Calculations on InSn2Sb (110) in I-42d, tetragonal (thickness t = 4.6 Å) with mBEEF yield an electron affinity of 4.38 eV. Calculations on a neutral Ta vacancy (next to 4 Mo and 4 Ta) in Ta3Mo5 in R3m (32-atom cell, Ta-rich) with r²SCAN+SOC yield a formation energy of 3.51 eV. Calculations on Co_Ni in Y2NiZn in Fm-3m, cubic (1/8 substitution) with PET-OMat-S (machine-learned potential) yield an energy of substitution of 0.44 eV. Calculations on N_i^0 in Hf5CrN6 in P2/m, monoclinic (24-atom simulation cell, with respect to the elemental phases) with PET-OMat-S (machine-learned potential) yield a formation energy of 1.86 eV. Calculations on NbMnPd2 in P4/mmm with PBEsol yield a DOS near EF (about ±0.4 eV) of 0.516 states/eV per atom, a spin polarisation in the vicinity of the Fermi level of -67.81 % and a largest local spin magnetic moment μ_spin of 2.625 μB. Calculations on a film, in (100) orientation, of Nb2Se (roughly 14 Å in thickness, outermost Nb sites occupied by Ta) with optB88-vdW yield a DOS near EF (about ±0.2 eV) of 0.520 states/eV per atom. With rVV10, we obtain for Hf3TiS2Se6 in C2/m a formation enthalpy of -1.32 eV/atom. Calculations on Se_S^0 in Hf3TaS2Se6 in P2/m, monoclinic (36 atoms/cell) with HLE17 yield a DOS near EF (about ±0.4 eV) of 0.341 states/eV per atom. With MACE-MPA-0+D3(BJ) (machine-learned potential), we obtain for ScInO3 in R-3, rhombohedral a cell volume per atom of 13.2 A^3/atom. With HSE06, we obtain for Fe12Ir2AlSn in P2/m, monoclinic a net spin moment of 2.33 Bohr magnetons per atom. With PBEsol, we obtain for the (100) surface of HfZrAs2S2 in Imm2 (3.6 Å film) a surface energy of 1.07 J/m^2. Calculations on a neutral Zn-on-Ge antisite (site 1 of 2) in Zn3In2Ge3N8 in Cmm2 (32-atom cell) with HSEsol yield a DOS near EF (about ±0.4 eV) of 0.177 states/eV per atom. With PBEsol, we obtain for Si_Al (site 2 of 5) in In2Al5As7 in Cm, monoclinic (1/15 substitution) (remark: doubtful) an energy of substitution of 1.53 eV. With optPBE-vdW, we obtain for MnAu3 (0001) in P6_3/mmc, hexagonal (thickness t = 9.4 Å) (remark: not the ground state) a net spin moment of 1.09 Bohr magnetons per atom. With HSE06, we obtain for Hf_Mo^0 in Hf2MoN3 in P-6m2, hexagonal (48-atom simulation cell, with respect to the elemental phases) (remark: doubtful: it includes the strain energy of another functional's geometry) a formation energy of -4.92 eV. Calculations on I substituting for Te (site 1 of 6) in Sn3Ge5Se2Te6 in Cm (1 in 18) with PBEsol yield an energy of substitution of 0.15 eV. Calculations on ordered ZnAl0.75In0.25NO in P1, triclinic with PBEsol yield a threshold energy for strong absorption (10 per micrometer) of 3.240 eV, an optical reflectivity at a wavelength of 589 nm of 16.27 %, an index of refraction at 589 nm of 2.325, an extinction coefficient k at 589 nm of 0.226, an index of refraction at 193 nm of 2.316 and an extinction coefficient k at 193 nm of 0.903. With HSE12+SOC, we obtain for PtSTe (001) in P2_1/m, monoclinic (thickness t = 13.4 Å) a DOS near EF (about ±0.2 eV) of 0.177 states/eV per atom. With MACE-MPA-0+D3(BJ) (machine-learned potential), we obtain for a neutral S-on-Se antisite (site 3 of 3) in Hf3ZrS5Se3 in P3m1 (36-atom cell, from the pure elements) a formation energy of -0.54 eV. Calculations on P_Fe^0 in Ta4FeP in P4/mcc, tetragonal (24 atoms/cell) with HSE12 yield a DOS near EF (about ±0.4 eV) of 0.375 states/eV per atom. Calculations on AuZn4Ga (110) in P4/mmm, tetragonal (thickness t = 7.3 Å) with r²SCAN+SOC (remark: doubtful) yield a DOS near EF (about ±0.2 eV) of 0.225 states/eV per atom. Calculations on VHfTaC3 (110) in I4mm, tetragonal (thickness t = 6.6 Å) with r²SCAN yield a nearest-neighbor distance averaged over all atoms of 2.110 Å, a slab thickness between the outermost nuclei of 4.580 Å and a minimum interatomic distance of 1.951 Å. Calculations on V_Ta^0 in TaCo7 in Fm-3m, cubic (32 atoms/cell) with r²SCAN yield an average displacement of first-nearest-neighbor atoms away from the defect site of -0.089 Å and a maximum host-atom displacement of 0.089 Å. With r²SCAN, we obtain for Zn_Mg^0 in MgIrZn in C2/m, monoclinic (36 atoms/cell) a DOS near EF (about ±0.4 eV) of 0.516 states/eV per atom. Calculations on Zr_Ti (next to 2 Al, 12 Co and 2 Ti) in Ti2TaCo8Al in Pmm2, orthorhombic (1/4 substitution) with r²SCAN (remark: doubtful: two programs disagree under PBEsol) yield a spin polarisation in the vicinity of the Fermi level of -30.50 % and a net spin magnetic moment per cell of 17.52 μB. With r²SCAN, we obtain for the (100) surface of MgBeSn2As4 in I-4 (11.6 Å film) an ionization potential of 4.79 eV. With HSEsol+SOC, we obtain for CaY2Se4 (110) in Imma, orthorhombic (thickness t = 8.7 Å) an ionization potential of 5.67 eV. Calculations on the (010) surface of Ba2PtSi in Amm2 (5.0 Å film) with r²SCAN yield a nearest-neighbor distance averaged over all atoms of 2.738 Å, a slab thickness between the outermost nuclei of 3.865 Å and a minimum interatomic distance of 2.382 Å. With HSE06+D3, we obtain for a sheet of ScPS4 in P-1 (2 layers) a theoretical minimum direct band gap of 3.091 eV and a direction-averaged hole mass mh (harmonic mean) of 1.480 m_e. Calculations on CaAgAuGeS2Se2 in C2, monoclinic with HSE06 (remark: doubtful: the cell and its end members may not have kept one structure) yield an energy of mixing ΔE_mix (reference states: CaAu2GeS2Se2 and CaAg2GeS2Se2, both in space group C2) of 3.950 meV per atom. Calculations on TaIr2Cu (100) in I4/mmm, tetragonal (thickness t = 4.0 Å) with PBEsol yield a surface energy of 3.05 J/m^2. With HSE06, we obtain for Ni5Cu (11-20) in P-6m2, hexagonal (thickness t = 3.7 Å) (remark: doubtful: the cells may be in different spin or electronic states, so their differences needn't come from the stated change) a net spin moment of 0.78 Bohr magnetons per atom.